DFT results

- SrSb(HTeO6)(OH)F (P21/c): r2SCAN Wulff-averaged surface energy 0.60 J m⁻², surface area fraction of the dominant form on the equilibrium crystal shape 33 %, flatness of the equilibrium crystal habit 1.26, elongation of the equilibrium morphology 1.51, Wulff shape sphericity Ψ 0.89, E_f of a 5 nm nanoparticle -1.656 eV per atom
- La3BiN (P63/mmc): r2SCAN+rVV10 Wulff-averaged surface energy 0.86 J m⁻², surface area fraction of the dominant form on the equilibrium crystal shape 42 %, flatness of the equilibrium crystal habit 1, elongation of the equilibrium morphology 1.32, Wulff shape sphericity Ψ 0.95, E_f of a 5 nm nanoparticle -1.019 eV per atom
- La2SnO2Cl (P4/nmm): r2SCAN+rVV10 Wulff-averaged surface energy 0.64 J m⁻², surface area fraction of the dominant form on the equilibrium crystal shape 45 %, flatness of the equilibrium crystal habit 2.31, elongation of the equilibrium morphology 1, Wulff shape sphericity Ψ 0.82, E_f of a 5 nm nanoparticle -2.868 eV per atom
- CdIn2S4 (Fd-3m): r2SCAN+rVV10 Wulff-averaged surface energy 0.69 J m⁻², flatness of the equilibrium crystal habit 1, elongation of the equilibrium morphology 1, Wulff shape sphericity Ψ 0.97, E_f of a 5 nm nanoparticle -0.697 eV per atom
- BaSmPt4 (F-43m), face: (1 0 0): r2SCAN Wulff-averaged surface energy 0.99 J m⁻², surface area fraction of the dominant form on the equilibrium crystal shape 51 %, flatness of the equilibrium crystal habit 1, elongation of the equilibrium morphology 1, Wulff shape sphericity Ψ 0.95, E_f of a 5 nm nanoparticle -0.782 eV per atom
- CrSb2O6 (No. 15): r2SCAN+U Wulff-averaged surface energy 0.82 J m⁻², surface area fraction of the dominant form on the equilibrium crystal shape 51 %, flatness of the equilibrium crystal habit 2.12, elongation of the equilibrium morphology 1.22, E_f of a 5 nm nanoparticle -1.755 eV per atom
- AlF3 (No. 191): r2SCAN Wulff-averaged surface energy 0.87 J m⁻², surface area fraction of the dominant form on the equilibrium crystal shape 63 %, flatness of the equilibrium crystal habit 1, elongation of the equilibrium morphology 1.31, Wulff shape sphericity Ψ 0.91, E_f of a 5 nm nanoparticle -3.771 eV per atom
- Pd5LaRb2As2 (No. 63): r2SCAN Wulff-averaged surface energy 0.24 J m⁻², surface area fraction of the dominant form on the equilibrium crystal shape 76 %, flatness of the equilibrium crystal habit 6.98, elongation of the equilibrium morphology 1.02, Wulff shape sphericity Ψ 0.53, E_f of a 5 nm nanoparticle -0.604 eV per atom
- LiBaAgSnS4 (I-4), face: (0 0 1): r2SCAN Wulff-averaged surface energy 0.46 J m⁻², surface area fraction of the dominant form on the equilibrium crystal shape 45 %, flatness of the equilibrium crystal habit 1, elongation of the equilibrium morphology 1.15, Wulff shape sphericity Ψ 0.91, E_f of a 5 nm nanoparticle -1.098 eV per atom
- K2Si2O5 (Cmme): r2SCAN Wulff-averaged surface energy 0.26 J m⁻², surface area fraction of the dominant form on the equilibrium crystal shape 43 %, flatness of the equilibrium crystal habit 1.02, elongation of the equilibrium morphology 2.76, Wulff shape sphericity Ψ 0.73, E_f of a 5 nm nanoparticle -2.665 eV per atom
- Zn3MgSrSe5 (No. 198): r2SCAN+rVV10 Wulff-averaged surface energy 0.54 J m⁻², flatness of the equilibrium crystal habit 1, elongation of the equilibrium morphology 1, Wulff shape sphericity Ψ 0.96, E_f of a 5 nm nanoparticle -1.066 eV per atom
- ULaSe2 (No. 166): r2SCAN Wulff-averaged surface energy 0.56 J m⁻², surface area fraction of the dominant form on the equilibrium crystal shape 100 %, flatness of the equilibrium crystal habit 1, elongation of the equilibrium morphology 1, Wulff shape sphericity Ψ 0.81, E_f of a 5 nm nanoparticle -1.695 eV per atom